Computed values

compound; system; functional; remark; ⁶⁷Zn quadrupole coupling constant (C_Q) [MHz]; EFG asymmetry parameter η
low-density a-InGaZnO4 (ρ = 5.24 g/cm³); "Zn atom (bonded to 4 O; to 5 O without the defect; 2.45 Å from the defect) at an O vacancy (charge +2; the missing O was bonded to 1 In, 1 Ga and 2 Zn; nearest metals In at 2.3 Å, Zn at 2.4 Å, Zn at 2.5 Å, Ga at 2.8 Å and Zn at 3.4 Å)"; r2SCAN meta-GGA; "such values missed their lab check; a learned potential made the glass"; -22.5; 0.44